Computed values

PET-OMAD-S+D3(BJ) (machine-learned potential) predicts that ordered Hf0.5Zr0.5S2 [No. 164] has a volume of 20.3 Å³ per atom.
HSE06 gives VNi5 [C2/m] (+1% uniaxial strain along [001]) a volume of 10.7 Å³ per atom.
rVV10 gives InBiSb2S6 [No. 8] a volume of 25.3 Å³ per atom.
MACE-MPA-0 (machine-learned potential) gives the barium niobium nickel arsenide BaNbNiAs2 [No. 119] a volume of 22.4 Å³ per atom.
MACE-MPA-0 (machine-learned potential) gives Sr2Ru4Si3Ge [Amm2] (at 5 GPa) a volume of 18.1 Å³ per atom.
PET-OMAD-S+D3(BJ) (machine-learned potential) predicts that Cd3STe2 [No. 44] (-3% biaxial strain in the (001) plane) has a volume of 29.1 Å³ per atom.
rVV10 predicts that Sn3SiS4Te4 [No. 1] has a volume of 31.9 Å³ per atom.
GGA-PBEsol predicts that the hafnium indium nitride Hf2InN [No. 160] has a volume of 16.4 Å³ per atom.
GGA-PBEsol predicts that Ru2YLaGe2Si4 [No. 38] has a volume of 17.8 Å³ per atom.
r²SCAN+D4 gives the copper mercury aluminum sulfide CuHg2AlS4 [No. 82] a volume of 21.6 Å³ per atom.
AM05 gives IrAlS [Pmn21] a volume of 15.9 Å³ per atom.
HSE06 predicts that Rb2NaCaF6 [Fm-3m] (at 12 GPa) has a volume of 14.5 Å³ per atom.